DFT results

When the GaAs(110) surface carrying 8.9 adsorbed oxygen atoms per nm², with no adsorbates beforehand (1.35 nm² cell) is calculated with r²SCAN+rVV10 (remark: a rebuilt layer, which a real surface needn't reach; from a provisional projection), the mean O-Ga ICOHP (added O bonded to 1 As and 1 Ga, with at least one of those over 0.6 Å above it) is -6.56 eV, the mean O-Ga bond order ICOBI (added O bonded to 1 As and 1 Ga, with at least one of those over 0.6 Å above it) is 0.70, the mean O-As ICOHP (added O bonded to 1 As and 1 Ga, with at least one of those over 0.6 Å above it) is -7.94 eV and the mean O-As bond order ICOBI (added O bonded to 1 As and 1 Ga, with at least one of those over 0.6 Å above it) is 0.92.